Computed values

* Sc3CoCu2(110) in No. 123, 8.9 Å film: DFT (r2SCAN) net spin moment 0.08 μ_B/atom
* KSr2RuO5(010) in No. 71, 9.1 Å film: PBEsol+DMFT (remark: not the ground state) largest lasting magnetic moment of any d shell in the paramagnetic regime 2.473 μB, maximum short-time (τ = 0) d-shell moment 2.763 μB
* Sn4Ge9Si3 in No. 1, neutral Ge vacancy (V_Ge) (site 3 of 9), 32-atom cell, from the pure elements: DFT (r2SCAN) (remark: doubtful) formation energy E_f 1.69 eV
* Ba2Pt3Zn6(10-10) in No. 189, 20.3 Å film: hybrid DFT (HSE06) (remark: doubtful: it includes the strain energy of another functional's geometry) E_surf 0.67 J/m^2